Calculated properties

crystal; space group; system; functional; remark; result
Ge₂SiAs₃; C2/m, No. 12; O on the As site, most favourable growth environment for this defect, position 4i, (x, y, z) = (0.34, 0, 0.33); r2SCAN+rVV10 with HSE06 band edges; -; formation energy (EF = Eg/2) 2.84 eV
ordered Hf₀.₅Zr₀.₅O₂; Pc, No. 7; complex of the O vacancy and Ta on the Hf site, ordered alloy structure; HSE06; "some electrons of Ta_Hf–v_O(-5) may be the host's own; Ta_Hf–v_O(-5) may not be converged"; "metastable E(−4/−5) - E_VBM 5.48 eV; metastable E_CBM - E(−4/−5) 0.10 eV"
zinc-blende GaAs; -; C on the As site, in the growth regime where the defect forms most readily; r2SCAN with HSE06 band edges; -; "formation energy in the 0 charge state with the Fermi level at the valence band maximum 2.13 eV; formation energy in the -1 charge state with the Fermi level at the valence band maximum 2.16 eV"
Ba3Y(BO3)3; R-3; (10-11) surface, ending in half a plane of YO2 over 2 O, from the bulk band edges; r2SCAN; -; electron affinity (EA) 0.7 eV
CaMn(CO3)2; R-3; (0001) surface, ending in half a plane of Ca over CO3, from the bulk band edges; HSE06; -; electron affinity (EA) 0.2 eV
α-BiTaO₄; -; Cl on the O site, 8e site, x = 0.14, y = 0.7, z = 0.01, in the growth limit that most favours the defect; r2SCAN with HSE06 band edges; further charges may be stable; formation energy (EF = Eg/2) 1.03 eV
LaNbO4; I41/a; Mg on La's site, in the growth that favours it most; r2SCAN with HSE06 band edges; -; formation energy (EF = Eg/2) 1.32 eV
zinc-blende InAs; F-43m, No. 216; Zr on the In site, in the growth regime where the defect forms most readily; r2SCAN+rVV10 with HSE06 band edges; further charges may be stable; "formation energy in the +1 charge state with the Fermi level at the valence band maximum 1.16 eV; formation energy in the 0 charge state with the Fermi level at the valence band maximum 1.58 eV"